Simulation summary

formula; symmetry; case; functional; remark; result
Li₂PbMgAsPO₈; No. 143; -; HSE06 hybrid DFT; -; computed Eg (direct) 6.221 eV
GaPO4; C2221; +1.6% uniaxial strain along [010], other dimensions held; GGA-PBEsol; doubtful; hole effective mass (harmonic mean over directions) 3.393 m₀